crystal & space group & system & functional & remark & result \\
\hline
third transition state in the aqueous cleavage of the Si-Si bond of SiH2(OH)-Si(SiH3)2GeH3 (a cluster model of SiGe) by HF2⁻ & - & 3 further explicit waters, etchant at 1 mol/L, associative path; at this point: Si-Si breaks and H transfer & B3LYP-D4/C-PCM & - & Si(central)–Si(leaving) bond length 2.988 angstrom; absolute value of the imaginary frequency 50 cm-1 \\
MgCl$_{2}$ bulk phase & R-3m & etch reaction MgCl2(s) + 2 Hhfac(g) → Mg(hfac)2(g) + 2 HCl(g) & r2SCAN+rVV10 & - & overall ΔE per removed atom 1.23 eV \\
C impurity at a Σ19 [1$\bar{1}$0](331) symmetric tilt GB in fcc Cu & - & areal solute density 1/1.11 nm⁻² & DFT-PBEsol & the same calculation in r2SCAN missed its lab check & E$_{seg}$,min (from a bulk Cu interstitial site, negative if bound) -0.98 eV \\
baddeleyite-type HfO$_{2}$ & - & point defect Co$_{\mathrm{i}}$, charge +1, spin 1, about Ci symmetry, nucleus: O with 4 Hf at 2.16 to 2.26 Å, 3.1 Å from the atom with the most spin, mean of 2 alike & DFT-HSE06 & - & ¹⁷O isotropic hyperfine coupling constant 0.59 MHz; uniaxial hyperfine constant b of the oxygen-17 nucleus (A∥ = a + 2b) -0.28 MHz; ¹⁷O quadrupole coupling constant -0.59 MHz; quadrupole asymmetry parameter 0.78; net unpaired spin inside the atomic Voronoi polyhedron -0.003 electrons; p-projected spin magnetization within the atom's PAW sphere -0.001 electrons \\